First-principles data

1. Au_2 on unpassivated Ge(100) p(2×2) (buckled-dimer reconstruction), lowest-energy structure found, unreacted with the surface: rev-vdW-DF2 (remark: the same calculation in r2SCAN+rVV10 missed its lab check; may include a change of the surface itself) cluster binding energy per atom vs. separated adatoms on the surface (positive = bound) 0.16 eV, energy cost of splitting off one atom as an isolated adatom 0.32 eV, energy per atom relative to the bulk metal 0.47 eV, E_b = (E_slab + n E_atom − E_cluster/slab)/n 2.90 eV
2. Rh(acac)(CO)2 adsorbed on Rh(111) precovered with 3.8 NH per nm², 1.57 nm² cell, acac: acetylacetonate: rev-vdW-DF2 nearest-neighbor distance from adsorbate Rh to surface Rh 2.56 Å, shortest C-Rh distance (adsorbate C, surface Rh) 1.94 Å, maximum C–C bond distance in the adsorbate 1.51 Å, maximum Rh-O bond length within the adsorbate 2.16 Å, maximum C-O bond length within the adsorbate 1.27 Å, maximum Rh-C bond length within the adsorbate 2.03 Å
3. methylated amorphous SiO2 as a model for SiOCH, with 2.8 Si–CH3 nm⁻² and 1.4 OH nm⁻², reaction O-H* + Ru(cymene)(chd) → O-Ru(cymene)(chd·H)* (Ru(cymene)(chd) = (1,3-cyclohexadiene)(p-cymene)ruthenium) at a full inhibitor layer of (dimethylamino)trimethylsilane (bound by SiMe3(NMe2) + H* → SiC3H9* + C2H7N; 0.7 per nm²), simulation cell cross-section 1.45 nm²: HSE06-D3(BJ)//r2SCAN+rVV10 (remark: not checked against measurements; from a constrained structure, not a true saddle; one patch of a glass that a learned potential made; the slab may have a lower form) ΔE_TS (vs. separated reactants) 0.91 eV, E_TS − E_IS, with the adsorbed state as initial state (IS) 1.80 eV, ΔE_TS, inhibited minus uninhibited surface, each at its best site 0.90 eV
4. bare C54-TiSi2(001), F atom (bonded to Si of the surface) of reacted NF3 (split into N (on Si and Ti), F (on Si) and 2 × F (on Ti)), coverage 0.64 per nm²: RPBE ΔSCF on r2SCAN+rVV10 geometries (remark: its lab check passed, but had no case like this; the thin slab distorts; the surface is metastable, as it has a lower form; other products may be lower) F 1s XPS peak position on a Fermi-referenced binding-energy scale calibrated with one measured line 685.36 eV